{"compound": "K2MgCrF6", "space_group": "P4/mmm", "method": "r2SCAN+U", "density [g/cm³]": 3.28, "energy above competing phases [meV/atom]": 38}
{"compound": "CuTe2Cl", "space_group": "P21/c", "method": "r2SCAN+rVV10", "density [g/cm³]": 5.40, "energy above competing phases [meV/atom]": -46, "cohesive energy [eV/atom]": 2.98}
{"compound": "Ag3FeCl6", "space_group": "P-31m", "method": "r2SCAN+rVV10", "density [g/cm³]": 4.65, "cohesive energy [eV/atom]": 3.04}
{"compound": "BaPb2As2", "space_group": "R-3m", "method": "r2SCAN+rVV10", "density [g/cm³]": 7.36, "energy above competing phases [meV/atom]": -107, "cohesive energy [eV/atom]": 3.61, "states at Fermi level [per eV per atom]": 0.00}
{"compound": "As3NS4Br2", "space_group": "Cm", "method": "r2SCAN+D4", "density [g/cm³]": 3.28, "energy above competing phases [meV/atom]": 344}
{"compound": "Cu2BeSiTe4", "space_group": "I-42m", "method": "r2SCAN+rVV10", "density [g/cm³]": 5.65, "energy above competing phases [meV/atom]": 31, "cohesive energy [eV/atom]": 3.54}
{"compound": "HfRhIr", "space_group": "Pnma", "method": "r2SCAN", "density [g/cm³]": 16.47, "energy above competing phases [meV/atom]": 69, "cohesive energy [eV/atom]": 7.15, "states at Fermi level [per eV per atom]": 0.63}
{"compound": "LaRuGeH", "space_group": "P4/nmm", "method": "r2SCAN", "density [g/cm³]": 7.51, "energy above competing phases [meV/atom]": -20, "cohesive energy [eV/atom]": 4.87, "states at Fermi level [per eV per atom]": 0.28}
{"compound": "Ni5SnSi4", "space_group": "Cmc21", "method": "r2SCAN", "density [g/cm³]": 6.61, "energy above competing phases [meV/atom]": 90, "cohesive energy [eV/atom]": 4.87, "states at Fermi level [per eV per atom]": 0.27}
{"compound": "KFeO2", "space_group": "Immm", "method": "r2SCAN+U", "density [g/cm³]": 3.17, "energy above competing phases [meV/atom]": 120}
{"compound": "CrOs", "space_group": "P-3m1", "system": "no spin", "method": "PBE", "density [g/cm³]": 15.13, "cohesive energy [eV/atom]": 6.08, "states at Fermi level [per eV per atom]": 1.01}
{"compound": "Li4MgS3", "space_group": "P-43m", "method": "r2SCAN+rVV10", "density [g/cm³]": 1.63, "energy above competing phases [meV/atom]": 409, "cohesive energy [eV/atom]": 3.34}
{"compound": "Li6MgPb2", "space_group": "P3m1", "method": "r2SCAN", "density [g/cm³]": 4.63, "energy above competing phases [meV/atom]": -4, "cohesive energy [eV/atom]": 2.23, "states at Fermi level [per eV per atom]": 0.13}
{"compound": "BiF5", "space_group": "Immm", "method": "r2SCAN+D4", "density [g/cm³]": 4.53, "experiment": "BiF5 (tetragonal, I4/m): density = 5.4 g/cm³"}
{"compound": "Ag2FeSnS4", "space_group": "Pm", "method": "r2SCAN+rVV10", "density [g/cm³]": 4.90, "energy above competing phases [meV/atom]": 80, "cohesive energy [eV/atom]": 3.71, "experiment": "Ag2FeSnS4 (hocartite, I-42m): density = 4.77 g/cm³ (calculated for ideal formula, X-ray cell)"}
{"compound": "3R-TaSe2", "method": "r2SCAN+rVV10", "density [g/cm³]": 8.39, "experiment": "density = 8.6 g/cm³ (3R)"}
{"compound": "Hf6Ta7B16", "space_group": "Imm2", "method": "r2SCAN", "density [g/cm³]": 12.94, "energy above competing phases [meV/atom]": 9, "cohesive energy [eV/atom]": 7.57, "states at Fermi level [per eV per atom]": 0.19}
{"compound": "ZnMnS2", "space_group": "P3m1", "method": "r2SCAN", "density [g/cm³]": 3.74, "cohesive energy [eV/atom]": 3.69}
{"compound": "Ti3Ta2Tc3", "space_group": "P4mm", "method": "r2SCAN+rVV10", "density [g/cm³]": 10.65, "energy above competing phases [meV/atom]": 52, "cohesive energy [eV/atom]": 6.83, "states at Fermi level [per eV per atom]": 0.99}
{"compound": "NiRe2O6", "space_group": "P21/c", "method": "r2SCAN", "density [g/cm³]": 9.20, "energy above competing phases [meV/atom]": 13, "cohesive energy [eV/atom]": 5.67, "states at Fermi level [per eV per atom]": 0.16}
{"compound": "LiMg2MnO4", "space_group": "Cmce", "method": "PBE", "density [g/cm³]": 3.86, "energy above competing phases [meV/atom]": -6, "cohesive energy [eV/atom]": 4.90}
{"compound": "B20 RuSi", "method": "r2SCAN+rVV10", "density [g/cm³]": 8.29, "energy above competing phases [meV/atom]": -77, "cohesive energy [eV/atom]": 6.42, "experiment": "density = 8.3 g/cm³ (cubic, T^4)"}
{"compound": "MgCrMoO4", "space_group": "Imma", "method": "r2SCAN+U", "density [g/cm³]": 4.99, "energy above competing phases [meV/atom]": 12}
{"compound": "ReTeS", "space_group": "F-43m", "method": "r2SCAN", "density [g/cm³]": 8.83, "cohesive energy [eV/atom]": 4.70}